Simulation summary

a mean-field microkinetic model on r2SCAN+rVV10//rev-vdW-DF2 (worse than guessing on published processes) predicts that two-step thermal ALD of Rh on Rh(100) (first CpRh(CH2=CHCH=CH2), then N2H4) (doses: 10 Pa for 2 s then 100 Pa for 10 s, with 5 s purges) (remark: this model missed its lab check; the precursor already loosens a ligand as it lands; the model has no sink for the precursor's carbon, so any that stays limits growth; saturation is unsure, as dense layers rebuild the surface; no growth of Rh, with solid C favoured; that may be false, as this functional puts deposition too far uphill; not yet steady; a gap in growth may be false, as a full layer can jam in the model) has a net areal density of Rh atoms added per cycle at 200 °C of 0.012 atoms/nm².

a mean-field microkinetic model on optB88-vdW//rev-vdW-DF2 (worse than guessing on published processes) gives thermal ALD of RhSi on Si-terminated MnP-type RhSi(011) (axes b < a < c) from Rh(CH2CHCH2)3, then Si2H6 (doses: 10 Pa for 2 s then 100 Pa for 10 s, with 5 s purges) (remark: this model missed its lab check; depends on steps whose barriers are unknown; growth from the precursor alone may be false; the precursor already loosens a ligand as it lands; the model has no sink for the precursor's carbon, so any that stays limits growth; self-limited growth; the deposit may be partly another silicide or the metal) a net areal density of Rh atoms added per cycle at 200 °C of 3.7 atoms/nm² and a net areal density of Si atoms added per cycle at 200 °C of 5.0 atoms/nm².